| Compound | Symmetry | System | Method | Remark | Result |
|---|---|---|---|---|---|
| amorphous SiO₂ with a surface OH density of 4.1 nm⁻² | - | N atom (in a molecule with no bond to the surface; bonded to 2 H and C; accepting an H bond from O) of intact adsorbed (3-aminopropyl)triethoxysilane, adsorbed at a surface density of 0.69 × 10¹⁴ per cm² | r2SCAN on r2SCAN+rVV10 geometries | one small patch, and a learned potential made the glass; the surface is metastable, as it has a lower form | ground-state q_Bader(N) -1.22 e; Bader charge of N with the core hole (hole charge included) -1.26 e; increase in the adsorbate's Bader electron population with the core hole (an overestimate of the charge transfer) 0.12 |
| Ir(111)-(2×2)-O (θ = 1/4, fcc sites) | - | N atom (in C4H12NSi; bonded to 2 C and Si, and to Ir of the surface) of reacted SiMe3(NMe2) (split into C4H12NSi (on Ir and O) and CH3 (on O)), adsorbed at a surface density of 0.98 × 10¹⁴ per cm² | r2SCAN on r2SCAN+rVV10 geometries | other products may be lower | ground-state q_Bader(N) -1.39 e; Bader charge of N with the core hole (hole charge included) -1.27 e; increase in the adsorbate's Bader electron population with the core hole (an overestimate of the charge transfer) 0.42 |
| AlN (aluminum nitride) | - | P on the N site, charge 0, atom: N with 4 Al at 1.90 to 1.91 Å, 4.9 Å from the defect | r²SCAN | - | N Bader charge q (ground state) -2.41 e; Bader charge difference Δq of N (defective minus pristine crystal) -0.01 e |
| β-Si3N4(0001) with 6.0 NH2 and 6.0 NH per nm² | - | surface N atom (bonded to 3 Si, and to Hf of the adsorbate; 1.2 Å below the adsorbate-free surface's top heavy atom) beside the adsorbed product of the step N-Hf(NH2)(NMe2)2* + NH3 → N-Hf(NH2)2(NMe2)* + HNMe2 (earlier: Hf(NMe2)4 binds at N-H and loses NMe2 as HNMe2, then NH3 replaces the grafted group's NMe2 with NH2, releasing HNMe2), coverage 0.67 per nm² | r2SCAN on r2SCAN+rVV10 geometries | the product may have lower forms | ground-state q_Bader(N) -2.30 e; Bader charge of N with the core hole (hole charge included) -1.73 e |
| zinc-blende ZnS(110), with one H2S for each top Zn, a third of them split into SH and H | - | N atom (in C6H18HfN3; bonded to 2 C and Hf; one of 3 alike) of the adsorbed product of the step S-H* + Hf(NMe2)4 → S-Hf(NMe2)3* + HNMe2, adsorbed at a surface density of 0.82 × 10¹⁴ per cm² | r2SCAN on r2SCAN+rVV10 geometries | the surface is metastable, as it has a lower form; the product may have lower forms | ground-state q_Bader(N) -1.28 e; Bader charge of N with the core hole (hole charge included) -1.20 e; increase in the adsorbate's Bader electron population with the core hole (an overestimate of the charge transfer) 0.15; peak-to-peak variation of the initial-state nitrogen 1s shift among like atoms 0.29 eV |
| bare (111)-oriented copper surface | - | N atom (in C6H15InN; bonded to 3 C, and to Cu of the surface) of reacted (3-dimethylaminopropyl)dimethylindium (split into C6H15InN (on Cu) and CH3 (on Cu)), adsorbed at a surface density of 1.14 × 10¹⁴ per cm² | r2SCAN on r2SCAN+rVV10 geometries | other products may be lower | ground-state q_Bader(N) -1.08 e; Bader charge of N with the core hole (hole charge included) -1.12 e; increase in the adsorbate's Bader electron population with the core hole (an overestimate of the charge transfer) 0.52 |
| GaN (gallium nitride) | - | Ru interstitial, charge +2, atom: N with 4 Ga at 1.98 to 2.06 Å and 1 Ru at 2.25 Å, 2.2 Å from the defect | r²SCAN | - | N Bader charge q (ground state) -1.55 e; Bader charge difference Δq of N (defective minus pristine crystal) 0.06 e |
| bare NiAl (110) substrate | - | N atom (bonded to 2 C and Hf, and to Al of the surface; one of 2 alike) of intact adsorbed Hf(NMe2)4, adsorbed at a surface density of 1.08 × 10¹⁴ per cm² | r2SCAN on r2SCAN+rVV10 geometries | - | ground-state q_Bader(N) -1.44 e; Bader charge of N with the core hole (hole charge included) -1.30 e; increase in the adsorbate's Bader electron population with the core hole (an overestimate of the charge transfer) 0.46 |
| TiN(001)/a-HfO₂/TiN(001) stack with 5.2 extra O atoms per nm² | - | N atom (bonded to 5 Ti at 2.08 to 2.13 Å; 3.2 Å from the defect's centre; in the electrode's outer plane) at Cl on O's site (2.3 Å into the amorphous HfO2 from the electrode's outer plane) in a stack | r²SCAN | one small model of the interface; the stack has a lower, rebuilt form | q_Bader(N) in the ground state -1.70 e |
| bare, unpassivated NiSi(010) (space group No. 62, Pnma setting, b shortest) | - | N atom (bonded to 2 C and Si) of intact adsorbed SiH2(NMe2)2, adsorbed at a surface density of 0.89 × 10¹⁴ per cm² | r2SCAN on r2SCAN+rVV10 geometries | the thin slab distorts; the surface is metastable, as it has a lower form | ground-state q_Bader(N) -1.58 e |
| Si | Fd-3m | cleavage through a sheet of N on Si sites in the (111) plane, 1.95 N per nm² or 1 per 4 primitive cells of the plane, neutral cell, cut between atomic planes 2.36 Å apart, with N on the relaxed surface after cleaving | r²SCAN | - | QTAIM atomic charge q(N) -2.21 e; d_min(N-Si) 1.718 Å; height of nitrogen relative to the outermost substrate atom -0.74 Å; local magnetic moment on N 0.01 μB |
| TaSi2 | P6222 | N on Si's site at the stacking fault on (0001), with a shift of 1/6[2-1-10] | r²SCAN | - | Bader charge of N at the site nearest the fault plane -1.86 e; nearest-neighbour distance of N at the site closest to the fault plane 1.895 Å; Bader charge of N far from the fault -1.83 e; distance between N and its closest neighboring atom, far from the fault 1.772 Å; relaxation volume far from the fault 2.2 Å3 |